Calculated properties

Q: What does dielectric-dependent PBE0 give for a Ba0.9Lu0.1O1.05/4H-SiC gate stack (remark: a learned potential made the glass)?
A: The computed Eg (insulator) is 3.688 eV.

Q: What does dielectric-dependent PBE0 give for a Tb0.6Hf0.4O1.7/GaN gate stack (remark: a learned potential made the glass; 4f levels left out)?
A: The computed Eg (insulator) is 5.902 eV.

Task: estimate the dielectric-dependent PBE0 result for a Be0.6Mg0.4O0.73N0.18/MoS2 monolayer gate stack (remark: a learned potential made the glass; this method failed its lab check).
Answer: computed Eg (insulator) 5.377 eV

Q: What does dielectric-dependent PBE0 give for amorphous Al0.7Si0.3O0.37N0.86 on GaN (remark: a learned potential made the glass)?
A: The computed Eg (insulator) is 4.805 eV.

Q: What does dielectric-dependent PBE0 give for amorphous Sc0.7Si0.3O1.65 on InGaAs2 (remark: a learned potential made the glass; this method failed its lab check)?
A: The computed Eg (insulator) is 6.840 eV.

Q: What does dielectric-dependent PBE0 give for a Hf2Nb2O9/GaN gate stack (remark: a learned potential made the glass)?
A: The computed Eg (insulator) is 5.485 eV.

Q: What does dielectric-dependent PBE0 give for amorphous B0.8Si0.2O1.6 on Si3Ge (remark: a learned potential made the glass; this method failed its lab check)?
A: The computed Eg (insulator) is 10.384 eV.

Task: estimate the dielectric-dependent PBE0 result for a Mg0.8Si0.2O0.87N0.22/4H-SiC gate stack (remark: a learned potential made the glass).
Answer: computed Eg (insulator) 4.837 eV

Task: estimate the dielectric-dependent PBE0 result for a P0.8Sc0.2O2.3/GaN gate stack (remark: a learned potential made the glass).
Answer: computed Eg (insulator) 8.855 eV

Q: What does dielectric-dependent PBE0 give for a Lu2O3/InGaSb2 gate stack (remark: a learned potential made the glass; this method failed its lab check)?
A: The computed Eg (insulator) is 5.494 eV.

Q: What does dielectric-dependent PBE0 give for amorphous Y0.7Pr0.3O1.5 on monolayer MoS2 (remark: a learned potential made the glass; this method failed its lab check; 4f levels left out)?
A: The computed Eg (insulator) is 5.446 eV.

Task: estimate the dielectric-dependent PBE0 result for a P0.7Hf0.3O2.35/GaN gate stack (remark: a learned potential made the glass).
Answer: computed Eg (insulator) 8.908 eV

Q: What does dielectric-dependent PBE0 give for a SiO1.45N0.36/InGaSb2 gate stack (remark: a learned potential made the glass; this method failed its lab check)?
A: The computed Eg (insulator) is 7.395 eV.

Q: What does dielectric-dependent PBE0 give for amorphous Sn0.9Si0.1O2 on 4H-SiC (remark: a learned potential made the glass)?
A: The computed Eg (insulator) is 3.471 eV.

Task: estimate the dielectric-dependent PBE0 result for a La0.8Si0.2O1.6/WS2 monolayer gate stack (remark: a learned potential made the glass; this method failed its lab check).
Answer: computed Eg (insulator) 5.833 eV

Task: estimate the dielectric-dependent PBE0 result for a Ta0.6Ga0.4O2.1/GaN gate stack (remark: a learned potential made the glass).
Answer: computed Eg (insulator) 6.058 eV

Q: What does dielectric-dependent PBE0 give for amorphous Ge0.9Al0.1O1.95 on GaN (remark: a learned potential made the glass)?
A: The computed Eg (insulator) is 6.754 eV.

Q: What does dielectric-dependent PBE0 give for a Sc0.8Zr0.2O1.6/4H-SiC gate stack (remark: a learned potential made the glass)?
A: The computed Eg (insulator) is 5.748 eV.

Q: What does dielectric-dependent PBE0 give for a Ti0.6Y0.4O1.8/SiGe gate stack (remark: a learned potential made the glass; this method failed its lab check)?
A: The computed Eg (insulator) is 5.085 eV.

Task: estimate the dielectric-dependent PBE0 result for a Sc0.9Tb0.1O1.29N0.14/GaN gate stack (remark: a learned potential made the glass; 4f levels left out).
Answer: computed Eg (insulator) 4.861 eV

Task: estimate the dielectric-dependent PBE0 result for a Si0.9Al0.1O1.67N0.19/4H-SiC gate stack (remark: a learned potential made the glass).
Answer: computed Eg (insulator) 8.091 eV

Task: estimate the dielectric-dependent PBE0 result for a Hf0.9P0.1O2.05/MoS2 monolayer gate stack (remark: a learned potential made the glass; this method failed its lab check).
Answer: computed Eg (insulator) 6.398 eV

Q: What does dielectric-dependent PBE0 give for a Ge0.9Mg0.1O1.9/GaN gate stack (remark: a learned potential made the glass)?
A: The computed Eg (insulator) is 6.279 eV.

Task: estimate the dielectric-dependent PBE0 result for amorphous Hf0.8Si0.2O1.45N0.36 on 4H-SiC (remark: a learned potential made the glass).
Answer: computed Eg (insulator) 5.290 eV

Task: estimate the dielectric-dependent PBE0 result for an Al0.9Sn0.1O1.55/GaN gate stack (remark: a learned potential made the glass).
Answer: computed Eg (insulator) 6.033 eV

Task: estimate the dielectric-dependent PBE0 result for a Mg0.6Hf0.4O1.4/InGaAs2 gate stack (remark: a learned potential made the glass; this method failed its lab check).
Answer: computed Eg (insulator) 6.213 eV

Q: What does dielectric-dependent PBE0 give for a Nb0.9Zr0.1O2.45/WSe2 monolayer gate stack (remark: a learned potential made the glass; this method failed its lab check)?
A: The computed Eg (insulator) is 5.380 eV.

Q: What does dielectric-dependent PBE0 give for a La0.8Sr0.2O1.4/GaN gate stack (remark: a learned potential made the glass)?
A: The computed Eg (insulator) is 4.931 eV.

Q: What does dielectric-dependent PBE0 give for a Ho0.9Ca0.1O1.45/GaN gate stack (remark: a learned potential made the glass; 4f levels left out)?
A: The computed Eg (insulator) is 5.457 eV.

Task: estimate the dielectric-dependent PBE0 result for an Al0.5Ta0.5O1.22N0.52/4H-SiC gate stack (remark: a learned potential made the glass).
Answer: computed Eg (insulator) 4.478 eV

Q: What does dielectric-dependent PBE0 give for a Tb2Zr2O7/GaN gate stack (remark: a learned potential made the glass; 4f levels left out)?
A: The computed Eg (insulator) is 5.732 eV.

Task: estimate the dielectric-dependent PBE0 result for an Al0.8Hf0.2O1.16N0.29/GaN gate stack (remark: a learned potential made the glass).
Answer: computed Eg (insulator) 5.815 eV